Calculations on the Σ7(321)[-111] symmetric tilt GB of CsCl-type RuAl with Ni replacing Ru (1.0 solute atoms/nm²) with r2SCAN + Landauer transport (remark: this method missed its lab check on pure metals' clean boundaries; may not be converged) yield an impurity-induced excess boundary resistance (resistance × area) of -0.17 fΩ m², a specific resistance of 0.945 fΩ m², a ⟨R⟩, average electron reflection probability of 56.4 % and a Landauer conductance per unit area of 0.5965 ×10¹⁵ S/m². Calculations on the Sc_Si-C_Si associate in 4H-SiC (4H polytype, charge 0, spin 1/2, on the hexagonal site of Si and the quasi-cubic site of Si, about Cs symmetry, nucleus: Si with 4 C at 1.84 to 1.88 Å, 1.86 Å from the atom with the most spin, mean of 2 alike) with PBEsol on HSE06 geometries (remark: the isotropic part lacks core polarization) yield a ²⁹Si isotropic hyperfine coupling constant of 20.9 MHz and an anisotropic HF interaction constant b for ²⁹Si (defined by A∥ = a + 2b) of 0.21 MHz. With LAK ΔSCF on r2SCAN geometries, we obtain for an In atom (with a share of the trapped electrons; neighbours O at 2.13, 2.13, 2.15 and 2.53 Å; nearest metal In at 2.84 Å; 2.26 Å from the defect) at an O vacancy holding one H (charge -1; as H on metal; the missing O was bonded to 4 In; nearest metals In at 2.0 Å, In at 2.2 Å, In at 2.3 Å, In at 2.6 Å and Zn at 3.5 Å) in In-Zn-O in the amorphous phase (In:Zn at. ratio 2:1) (remark: not checked against measurements; a learned potential made the glass; it may ionize in a larger cell; metals trap two of the electrons, and in HSE06 such forms are almost never as stable as charge +1; without the cell's charged background, about 0.2 eV higher per unit of positive charge) an In 3d BE shift vs. mean In BE of the defect-free film of -0.30 eV. Calculations on an added O atom (bonded to 1 O at 1.41 Å, 1 Zn at 2.01 Å and 1 In at 2.33 Å; 6.2 Å into the amorphous InGaZnO4 from the interface) at interstitial O (charge +2; 6.2 Å into the amorphous InGaZnO4 from the interface) in a stack of amorphous InGaZnO4 with an amorphous SiO2 overlayer with PBEsol ΔSCF on HSE06 geometries (remark: atoms' shifts narrowly missed their lab check; one small model of the interface; includes a wider rearrangement of the stack; an unsure alignment; atoms move off their sites) yield an oxygen 1s binding energy minus its average over the interior of the amorphous InGaZnO4 lacking the defect of 2.01 eV, an O 1s initial-state shift with respect to the average binding energy in the interior of the amorphous InGaZnO4 without the defect of 1.96 eV and an O 1s final-state shift, referenced to the mean peak position in the interior of the pristine amorphous InGaZnO4 of 0.05 eV. Calculations on the etch step *GaCl + HCl(g) → *GaCl-Cl + H (on 1 N), where Cl is shared with Ga and Ga (HCl splitting its H-Cl bond) on GaN(0001), with three Cl for every four top Ga atoms (at a site where one Ga atom starts bonded to N at 1.94, N at 1.95, N at 1.97, Cl at 2.17 Å, 1.05 nm² cell) with rev-vdW-DF2//r2SCAN+rVV10 (remark: not checked against measurements; the polar slab has an unscreened field) yield an adsorption energy before reaction (negative if bound) of -0.18 eV and a reaction energy from the separated reactants to the product of 0.97 eV. Calculations on initially bare α-MoO3(010), after adsorbing 7.0 HF per nm² (1.29 nm² cell) with RPBE//r2SCAN+rVV10 (remark: a rebuilt layer, which a real surface needn't reach; the slab may be too thin) yield an E_vac(modified) − E_vac(unmodified), each relative to the potential deep in the slab of -0.49 eV. Calculations on the band of the O-H stretch of OH bonded to two Hf (3 modes per cell) at the reacting site before the step O-H* + MoO2Cl2 → O-MoO2Cl* + HCl on OH-terminated monoclinic HfO2(001) (7.6 bridging OH nm⁻²) (cell area 1.1 nm²) with r2SCAN+rVV10 (remark: such values missed their lab check in r2SCAN+rVV10) yield an ω_harm (intensity-weighted mean) of 3819 cm^-1, a 0→1 transition wavenumber (Morse oscillator estimate) of 3633 cm^-1 and a harmonic freq. (deuterated, H → D) of 2780 cm^-1. With DFT-PBEsol, we obtain for the band of the Si-O stretch of OH bonded to Si (mixed with the bend of OH bonded to Si; motion of the slab's own bonds; the higher in wavenumber of 2 such; one mode per cell) at the reacting site after the step O-Hf(C5H5)(NMe2)2* → O-HfH(C5H5)(NMe2)* + MeN=CH2 (earlier: HfCp(NMe2)3 binds at O-H and loses NMe2 as HNMe2) on α-cristobalite SiO2(101) with 4.9 single silanols per nm² (1.6 nm² cell) (remark: not checked against measurements; the product may have lower forms; rough, from few k-points) a per-cell infrared absorption intensity summed over x and y in the surface plane of 25 km/mol. With TASK on r2SCAN geometries, we obtain for P4̅m2 InAlP2 with C at 6.8×10²⁰ cm⁻³ on 3.12% of P sites (chemically ordered alloy, periodic neutral impurities, r2SCAN lattice of the undoped host, spin-orbit coupling neglected) (remark: not checked against measurements) a free-hole density normalized to the dopant density (p/N_dop) of 1. With transition-state theory on r2SCAN+rVV10, we obtain for the reaction O-H* + SiH(NMe2)3 → O-SiH(NMe2)2* + HNMe2 (first ligand exchange) on hydroxylated wurtzite ZnO(10-10) with 3.0 terminal OH, 3.0 bridging OH and 3.0 H2O per nm² (1.34 nm² surface cell) (remark: this method missed its lab check on barriers; a higher saddle may lie on the way; a lower path may exist) a log10 of the rate coefficient in s⁻¹ for crossing the barrier out of the adsorbed state at 100 °C of 7.7, a log10 of the rate coefficient in s⁻¹ for crossing the barrier out of the adsorbed state at 200 °C of 8.8, a log10 of the rate coefficient in s⁻¹ for crossing the barrier out of the adsorbed state at 300 °C of 9.5 and a log10 of the rate coefficient in s⁻¹ for crossing the barrier out of the adsorbed state at 400 °C of 10.0. With RPBE//rev-vdW-DF2, we obtain for Cu(hfac) adsorbed on Al/Cu-terminated η2-CuAl(001) (axes b < c < a) (hfac: hexafluoroacetylacetonate) (remark: the same calculation in rev-vdW-DF2 missed its lab check) a formation energy relative to Cu(s), H2O(g), CH4(g), HF(g) and H2(g) of 10.12 eV. Calculations on vacancy-assisted Pd migration in Mo3Al intermetallic (space group Pm-3n, cubic) (Mo sublattice, paired with V_Mo, rich limits at the elemental references or the onset of spontaneous vacancy formation, other compounds not considered) with RPBE on r2SCAN geometries (remark: the same calculation in r2SCAN missed its lab check; an upper bound; diffusion in real samples may be far faster) yield a diffusion activation energy at the equilibrium vacancy concentration under Mo-rich conditions of 5.30 eV and a diffusion activation energy at the equilibrium vacancy concentration under Al-rich conditions of 5.00 eV. Calculations on the H_i-N_O associate in alpha-quartz GeO2 (space group P3_121, trigonal) (charge 0, C1 symmetry, local vibrational mode: the highest of 3, mainly a stretch of N-H) with HSE06 at r2SCAN's lattice yield an ω_harm of 3481 cm^-1. Calculations on the Si_Ge-B_Ge associate in diamond-cubic Ge (space group Fd-3m, cubic) (at the measured lattice, charge -1, C3v symmetry, local vibrational mode: the highest of 4, mainly a stretch of Si-B) with DFT (r2SCAN) yield a change in harmonic wavenumber when the defect's silicon-28 atom is replaced by silicon-30 of -3.1 cm^-1 and a ¹¹B→¹⁰B isotope shift of the harmonic frequency for the defect's B atom of 23.5 cm^-1. With ωB97M-V/C-PCM//B3LYP-D4, we obtain for the rupture of the Si–N linkage of Si(NH2)F2–N(SiH3)2 (a molecular model of silicon nitride) by H3PO4 and H3O⁺ acting together in water (3 additional explicit water molecules, 1 M preassociated etchant, associative pathway) (remark: this method missed its lab check; the change with temperature is unreliable; probably overstates the barrier, as another protonated group would leave first; ωB97M-V's Si-N barriers are far below those from measured etch rates) a log10 k (Eyring, per bond, k in s⁻¹, 80 °C, 1 M preassociated etchant) of 7.8 and a log10 k (Eyring, per bond, k in s⁻¹, 160 °C, 1 M preassociated etchant) of 8.0. Calculations on an O atom (neighbours Ga at 1.82 Å (which has 5 O), Ga at 1.92 Å (5 O), Ga at 1.98 Å (5 O); 2.2 Å from the defect) at an O vacancy (charge 0; the missing O was bonded to 3 Ga; nearest metals Ga at 1.4 Å, Ga at 1.5 Å, Ga at 2.8 Å, Ga at 3.2 Å and Ga at 3.3 Å) in a-Ga2O3 with LAK with a full core hole on r2SCAN geometries (remark: such values missed their lab check; a learned potential made the glass) yield a shift in the O K-edge absorption threshold with respect to the same atom without the defect of -0.01 eV and an O K-edge absorption centroid shift relative to the same atom without the defect of -0.59 eV.